crystal, system, functional, remark, result
the reaction AlHI2* → AlI2* + H* on Al-terminated Ni2Al3(10-11), -, r²SCAN+rVV10//rev-vdW-DF2, the same calculation in rev-vdW-DF2 missed its lab check, activation barrier from the adsorbed reactant 0.60 eV; energy of the transition state relative to the gas-phase reactant -2.22 eV
reaction HfH(NH2)(Cp)* → HfH(NH2)* + (Cp)* on Hf/N-terminated HfN(100), -, optB88-vdW//rev-vdW-DF2, the same calculation in rev-vdW-DF2 missed its lab check; a much lower path may exist; DFT didn't follow the whole path, activation barrier from the adsorbed reactant 1.43 eV
SiH₄* → SiH₃* + H* on acac-precovered Ru(101̄5) (1.8 acac/nm²), "1.69 nm² cell, acac: acetylacetonate", r²SCAN+rVV10//rev-vdW-DF2, the same calculation in rev-vdW-DF2 missed its lab check on clean surfaces' barriers; an adsorbed state may be short-lived; it may split as it lands, activation barrier from the adsorbed reactant 0.01 eV
reaction Al(iPr-amd)(CH3)2* → Al(iPr-amd)(CH3)* + CH3* on Al-terminated NiAl(100), "iPr-amd: N,N'-diisopropylacetamidinate", optB88-vdW//rev-vdW-DF2, the same calculation in rev-vdW-DF2 missed its lab check, activation barrier from the adsorbed reactant 0.45 eV; energy of the transition state relative to the gas-phase reactant -1.89 eV